{"formula": "NiAlGe", "sg": "F-43m", "case": "Zn(Ni) defect, 1/8 substitution", "xc": "DFT (r2SCAN)", "lattice constant a [Å]": 5.631, "mean distance from the doped site to its 8 nearest neighbours [Å]": 2.551, "change in volume per atom [%]": 2.174}
{"formula": "Fe3Ge", "sg": "Pm-3m", "case": "Re(Fe) defect, 8.33% Re doping", "xc": "DFT (PBEsol)", "lattice constant a [Å]": 3.620, "mean distance from the doped site to its 12 nearest neighbours [Å]": 2.591, "change in volume per atom [%]": 3.128}
{"formula": "Sn7Ge4Si3", "sg": "Cm", "case": "As(Ge) defect (next to 3 Ge and 1 Sn), 1/12 substitution", "xc": "DFT (r2SCAN)", "lattice constant a [Å]": 7.472, "lattice constant b [Å]": 4.314, "lattice constant c [Å]": 24.75, "mean distance from the doped site to its 4 nearest neighbours [Å]": 2.655, "change in volume per atom [%]": 0.468}
{"formula": "Rb2LiCdF6", "sg": "Fm-3m", "xc": "DFT (r2SCAN)", "lattice constant a [Å]": 8.395}
{"formula": "SmCoGa5", "sg": "P4/mmm", "case": "Sn substituting for Ga (3-fold site), 1 in 20", "xc": "DFT (PBEsol)", "remark": "not the ground state", "lattice constant a [Å]": 4.211, "lattice constant c [Å]": 6.816, "mean distance from the doped site to its 3 nearest neighbours [Å]": 2.582, "change in volume per atom [%]": 1.560}
{"formula": "Pd2InF8", "sg": "C2/m", "xc": "DFT (r2SCAN)", "lattice constant a [Å]": 9.014, "lattice constant b [Å]": 6.864, "lattice constant c [Å]": 4.926}
{"formula": "ordered Mg2In2.5Ga0.5", "sg": "P4/mmm", "xc": "DFT (r2SCAN)", "remark": "doubtful: the k-mesh, or the interpolation on it, may be too coarse", "lattice constant a [Å]": 3.239, "lattice constant c [Å]": 21.52}
{"formula": "2H-BaNiO3", "case": "Br(O) defect, 5.56% Br doping", "xc": "hybrid DFT (HSE06)", "lattice constant a [Å]": 5.771, "lattice constant c [Å]": 4.877, "mean distance from the doped site to its 2 nearest neighbours [Å]": 2.449, "change in volume per atom [%]": 5.598}
{"formula": "Ba2Ag4SnAs3", "sg": "P-4m2", "xc": "DFT (r2SCAN)", "lattice constant a [Å]": 4.595, "lattice constant c [Å]": 11.48, "density [g/cm³]": 7.191, "mean distance to the nearest neighbour [Å]": 2.849, "mean distance from Sn to its 4 nearest neighbours [Å]": 2.809}
{"formula": "Pt7Cu", "sg": "Fm-3m", "case": "Re(Cu) defect, 1/4 substitution", "xc": "DFT (r2SCAN)", "lattice constant a [Å]": 7.819, "mean distance from the doped site to its 12 nearest neighbours [Å]": 2.747, "change in volume per atom [%]": 0.534}
{"formula": "Pd3NiSe4", "sg": "P42/m", "xc": "DFT (r2SCAN)", "lattice constant a [Å]": 6.718, "lattice constant c [Å]": 6.877}
{"formula": "ordered ScHf0.75Zr0.25N2", "sg": "R-3m", "xc": "DFT (r2SCAN)", "lattice constant a [Å]": 6.388, "lattice constant c [Å]": 15.66}
{"formula": "TaTe4", "sg": "C2/c", "case": "Er substituting for Ta, 1 in 6", "xc": "DFT (PBEsol)", "lattice constant a [Å]": 9.210, "lattice constant b [Å]": 9.227, "lattice constant c [Å]": 6.885, "mean distance from the doped site to its 8 nearest neighbours [Å]": 3.014, "change in volume per atom [%]": 1.734}
{"formula": "AlN", "sg": "P42/mnm", "case": "Ga(Al) defect, 1/32 substitution", "xc": "hybrid DFT (HSE06)", "lattice constant a [Å]": 5.287, "lattice constant c [Å]": 3.100, "mean distance from the doped site to its 4 nearest neighbours [Å]": 1.940, "change in volume per atom [%]": 0.312}
{"formula": "MgTiIrGa", "sg": "F-43m", "xc": "DFT (r2SCAN)", "lattice constant a [Å]": 6.202}
{"formula": "ZrIrIn5", "sg": "P4/mmm", "xc": "DFT (r2SCAN)", "lattice constant a [Å]": 4.573, "lattice constant c [Å]": 7.306}